A neutral cobalt vacancy in Ir3CoMo4 (Pmm2, no. 25) (Co-rich growth conditions) was studied in r2SCAN meta-GGA, where its formation energy equals 2.22 eV.